First-principles data

Compound  Symmetry  Method  Ordinary index n_o at 589 nm (E ⊥ c)  n (E ∥ c, λ = 589 nm)
SrCrHO2  P4/mmm  r²SCAN shifted to the HSE06 gap  2.20  2.54